Calculations on tetragonal LiCe2CuO2Te2 (space group P-4m2) with HSE06 yield a computed E_gap of 2.57 eV.
Calculations on monoclinic RbHgBrF2 (space group P21/m) with r2SCAN+rVV10 yield a hole eff. mass (a direction) of 4.3 mₑ, an effective mass of holes in the b direction of 5.6 mₑ and a hole effective mass perpendicular to the ab plane of 35 mₑ.
With HSE06, we obtain for trigonal CsInBiH (space group P3m1) a computed minimum vertical gap between the valence and conduction bands of 0.46 eV and a computed band gap with SOC of 0.00 eV.
Calculations on monoclinic Pb2InPuBr8 (space group P2/m) with r2SCAN+rVV10 yield a saturation magnetization of 0.13 T.
Calculations on trigonal Li3PuSb2 (space group P-3m1) with r²SCAN yield a mean Bader basin volume V_Bader of Li of 3.9 Å3, a mean Bader basin volume V_Bader of Pu of 24.4 Å3 and a mean Bader basin volume V_Bader of Sb of 48.6 Å3.
Calculations on CrVO3 (space group P1) with r2SCAN+U yield a Cr–O nearest-neighbor distance of 1.96 Å and a V–O nearest-neighbor distance of 1.96 Å.
With r²SCAN, we obtain for Sc2Zn2Ga (space group C2/m) a Sc 3d electron count per atom (filled states) of 2.0, a barycentre of the filled part of the Sc 3d band referenced to the Fermi energy of -1.42 eV, a Zn 3d electron count per atom (filled states) of 9.9, a barycentre of the filled part of the Zn 3d band referenced to the Fermi energy of -7.37 eV, a Ga 4s electron count per atom (filled states) of 1.4 and a barycentre of the filled part of the Ga 4s band referenced to the Fermi energy of -6.71 eV.
Calculations on monoclinic BiInGa2S6 (space group C2/c) with r2SCAN shifted to the HSE06 gap yield a computed excess of the optical onset over the energy gap of 0.44 eV, a direct absorption onset at α = 10 μm⁻¹ of 2.86 eV, an α_direct at λ = 589 nm of 0.00 per μm and an ideal solar cell efficiency η (thickness L = 0.5 μm, direct absorption) of 8.6 %.
Calculations on LaRu2Ge2 (space group I4/mmm) with r²SCAN yield an absorption cross section per unit volume of a small sphere in water from 400 to 700 nm of 15 μm²/μm³ and an absorption cross section per unit volume of a small sphere in water from 700 to 1350 nm of 7.1 μm²/μm³.
Calculations on monoclinic RbTlCuCl5 (space group C2/c) with r2SCAN+rVV10 yield an electron density-of-states effective mass of 0.59 mₑ, a N_c at room temperature of 1.1e+19 cm⁻³, an energy separation to the next conduction band of 1.06 eV, a hole eff. mass of 4.9 mₑ, a m*_DOS,h of 6.4 mₑ and a N_v at room temperature of 4e+20 cm⁻³.
Calculations on monoclinic K4RuO5 (space group C2) with r²SCAN yield an electron density-of-states effective mass of 13 mₑ, a N_c at room temperature of 1.1e+21 cm⁻³, an energy separation to the next conduction band of the same spin of 0.02 eV, a hole eff. mass of 41 mₑ, a m*_DOS,h of 31 mₑ and a N_v at room temperature of 4.2e+21 cm⁻³.
Calculations on rhombohedral Sr3Th3PuN8 (space group R-3m) with r²SCAN yield a Pu–N nearest-neighbor distance of 2.20 Å, a Th–N nearest-neighbor distance of 2.47 Å and a Sr–N nearest-neighbor distance of 2.73 Å.